ScTi2Nb in P4/mmm, tetragonal by r²SCAN => cell volume per atom 19.4 Å3/atom
TiV2W5 in I4/mmm by r²SCAN => nearest-neighbour Ti–W distance 2.70 Å, nearest-neighbour V–W distance 2.70 Å, minimum W–W interatomic distance 2.70 Å
RaY2NiO5 in Immm, orthorhombic by r2SCAN+U shifted to the HSE06 gap => refractive index along the a axis at 589 nm 2.06, n (E ∥ b, λ = 589 nm) 2.05, index of refraction along c at a wavelength of 589 nm 2.09
Zr2TiIr2In3 in Amm2, orthorhombic by r²SCAN => shear modulus G 63.0 GPa, E-modulus 164 GPa, Poisson's coefficient ν 0.30, calculated density 10.3 g/cc, bulk modulus −V(∂P/∂V) 137 GPa, universal elastic anisotropy (A_U) 0.19
AgCu2TaS4 in P-42m by r²SCAN => energy offset between the first and second valence bands 0.00 eV
PdPtZn2 in Fm-3m, cubic by r²SCAN => cell volume per atom 14.0 Å3/atom
Rb2LiLuF6 in Fm-3m, cubic by r²SCAN => cell volume per atom 15.2 Å3/atom
LaMgSi in P4/nmm by r²SCAN => interband ε_2 at 0.5 eV 15, interband ε_2 at 0.75 eV 14, interband ε_2 at 1 eV 14, interband ε_2 at 1.25 eV 15, interband ε_2 at 1.5 eV 15, interband ε_2 at 2 eV 26